Simulation summary

(10-10) zeta′-Au5Sn surface, 5.9 Å film by PBEsol => density of states within about 0.2 eV of the Fermi level 0.333 states/eV per atom